[HISS] Al2SiTe (space group No. 122), (110) slab, slab thickness = 18.9 Å: VBM depth below vacuum = 5.57 eV
[DFT-r2SCAN] Zr7TaC4N4 (space group No. 6), neutral O_i defect, 32-site supercell: maximum change in position of a host atom = 0.292 angstrom
[DFT-HSE06] CdInSbS (space group No. 160), (11-20) slab, slab thickness = 11.0 Å (remark: doubtful: it includes the strain energy of another functional's geometry): surface energy per unit area = 0.29 J m⁻²
[DFT-r2SCAN] Pt2S3 (space group No. 12), P_S defect (site 3 of 3), substitution level 1/18: density of states within about 0.4 eV of the Fermi energy = 0.213 states/eV per atom
[WC] CaHgI2 (space group R-3m), (11-20) surface, 11.0 Å film: E_vac − E_CBM = 1.94 eV
[DFT (LDA)] SnTeS4 (space group No. 10), two-dimensional structure, 1 monolayer: E_vac − E_CBM = 5.37 eV
[SOGGA11] CaCuPtO4 (space group No. 74) (remark: doubtful): theoretical largest gap near E_F = 0.519 eV
[CAM-B3LYP] PdSnSe3 (space group C2/m), Ga substituting for Pd, 1 in 6 (remark: doubtful): theoretical largest gap near E_F = 3.194 eV
[vdW-DF-cx] B2PSb (space group No. 160), (11-20) slab, slab thickness = 8.6 Å: theoretical lowest direct bandgap = 0.335 eV
[MS0] K2FeGeTe4 (space group No. 121), neutral V_Fe defect, 32-site supercell: M_tot per cell = 14 Bohr magnetons, largest atomic spin magnetic moment = 3.622 Bohr magnetons
[DFT (LDA)] MgZn3Si2O8 (space group No. 44), Au_Mg defect, substitution level 1/4 (remark: doubtful: it includes the strain energy of another functional's geometry): energy of substitution = 7.88 eV
[vdW-DF2] Fr2RbLuF6 (space group No. 225), (110) slab, slab thickness = 6.8 Å: VBM depth below vacuum = 6.57 eV